Compound	System	Functional	net μ_spin per cell [Bohr magnetons]	Largest on-site spin moment [Bohr magnetons]
alpha-Mg3N2	Ni_Mg defect, 1 in 24	MS-PBEl	2.001	1.472